{"formula": "Si₂HCl₅", "sg": "P2₁/c", "xc": "r2SCAN+D3(BJ)", "m_h* (harmonic average over directions) [m0]": 2.904}
{"formula": "CsRbLi2Br4", "sg": "Imm2", "case": "+3.6% shear strain between [100] and [010]", "xc": "vdW-DF-C09", "remark": "doubtful", "m_h* (harmonic average over directions) [m0]": 1.037}
{"formula": "Sr2HfPtO6", "sg": "Fm-3m", "case": "at 10 GPa", "xc": "LAK", "m_h* (harmonic average over directions) [m0]": 1.619}
{"formula": "CsRb₂I₃Br₆", "sg": "C2/m", "xc": "HSE", "remark": "doubtful", "m_h* (harmonic average over directions) [m0]": 1.510}
{"formula": "Zn₃Se₂Te", "sg": "I4̄m2", "case": "+2% uniaxial strain along [100]", "xc": "WC+SOC", "m_h* (harmonic average over directions) [m0]": 0.142}
{"formula": "ordered Na₀.₅K₂.₅P", "sg": "P3m1", "xc": "r²SCAN", "remark": "doubtful", "m_h* (harmonic average over directions) [m0]": 1.831}
{"formula": "Hf2SnSSe5", "sg": "P3m1", "xc": "rev-vdW-DF2", "m_h* (harmonic average over directions) [m0]": 0.276}
{"formula": "ordered Hg₀.₅Mg₀.₅Se", "sg": "Cmc2₁", "case": "on the lattice of CdMgSe2", "xc": "GGA-PBEsol", "remark": "doubtful", "m_h* (harmonic average over directions) [m0]": 0.528}
{"formula": "HgSe", "sg": "P3₂21", "case": "+1.6% uniaxial strain along [1-100]", "experiment": "unstrained HgSe (zinc blende, F-43m): hole mass 0.78 m_e", "xc": "HSE", "remark": "doubtful: two programs disagree under PBEsol", "m_h* (harmonic average over directions) [m0]": 1.162}
{"formula": "BaSr₃SeTe₃", "sg": "Amm2", "xc": "GLLB-SC", "m_h* (harmonic average over directions) [m0]": 0.472}
{"formula": "Al₄BP₅", "sg": "R3m", "xc": "vdW-DF2", "m_h* (harmonic average over directions) [m0]": 0.323}
{"formula": "Al₂SeSCl₂", "sg": "Pm", "case": "+2.4% uniaxial strain along [010]", "xc": "r2SCAN+D4", "m_h* (harmonic average over directions) [m0]": 1.524, "median ħω of optical transitions [eV]": 8.057}
{"formula": "Li₄CuBr₅", "sg": "R3m", "case": "+1% uniaxial strain along [11-20]", "xc": "r²SCAN", "m_h* (harmonic average over directions) [m0]": 1.305, "energy difference ΔE with respect to the unstrained lattice [meV atom⁻¹]": 0.104, "uniaxial stress σ (positive in tension) [GPa]": 0.266}
{"formula": "MgAgAlSe₃", "sg": "Cm", "xc": "GGA-PBEsol", "m_h* (harmonic average over directions) [m0]": 0.857, "G_VRH [GPa]": 15.28, "E_Hill [GPa]": 41.97, "polycrystalline Poisson's ratio ν (Hill average)": 0.374, "polycrystalline P-wave velocity [km s⁻¹]": 4.143}
{"formula": "ZrTiO4", "sg": "P-421m", "case": "-1% uniaxial strain along [001]", "xc": "r2SCAN+rVV10", "m_h* (harmonic average over directions) [m0]": 2.359, "energy difference ΔE with respect to the unstrained lattice [meV atom⁻¹]": 1.492, "uniaxial stress σ (positive in tension) [GPa]": -3.993}
{"formula": "C₃H₆MoN₂O₆", "sg": "P2₁/m", "case": "at 3 GPa", "xc": "HSE", "remark": "doubtful", "m_h* (harmonic average over directions) [m0]": 3.869}
{"formula": "K₄Au₂PBi", "sg": "Amm2", "case": "+1% uniaxial strain along [100]", "xc": "LAK", "remark": "doubtful", "m_h* (harmonic average over directions) [m0]": 1.252}
{"formula": "CsRbLi₂Te₂", "sg": "P4mm", "xc": "r²SCAN", "m_h* (harmonic average over directions) [m0]": 0.804, "G_VRH [GPa]": 9.43, "E_Hill [GPa]": 23.97, "elastic modulus C11 [GPa]": 34.56, "elastic modulus C12 [GPa]": 8.61}
{"formula": "C₇H₉NO₂S", "sg": "P1", "case": "at 3 GPa", "xc": "rVV10", "remark": "doubtful: the cell isn't fully relaxed", "m_h* (harmonic average over directions) [m0]": 2.469}
{"formula": "MnS", "sg": "R-3m", "case": "on the lattice of MnSe", "experiment": "unstrained MnS (α, Fm-3m): ordered moment 5 μB (for Mn, low temperature, neutron diffraction)", "xc": "LDA", "m_h* (harmonic average over directions) [m0]": 0.336, "maximum local spin moment [Bohr magnetons]": 4.571}
{"formula": "MgHfTiO₅", "sg": "Cmc2₁", "case": "+2.4% biaxial strain in the (001) plane", "xc": "GGA-PBEsol", "m_h* (harmonic average over directions) [m0]": 0.993, "energy difference ΔE with respect to the unstrained lattice [meV atom⁻¹]": 14.57, "mean biaxial stress (tension positive) [GPa]": 7.944}
{"formula": "CsScH₂P₂O₈", "sg": "P2₁/c", "xc": "TASK", "remark": "doubtful", "m_h* (harmonic average over directions) [m0]": 3.009}
{"formula": "CO₂", "sg": "Cmce", "case": "at 2 GPa", "xc": "r²SCAN", "m_h* (harmonic average over directions) [m0]": 2.330}
{"formula": "C₃H₂₀N₄O₁₀", "sg": "Fmm2", "case": "at 1 GPa", "xc": "r2SCAN+D3(BJ)", "remark": "doubtful", "m_h* (harmonic average over directions) [m0]": 5.787}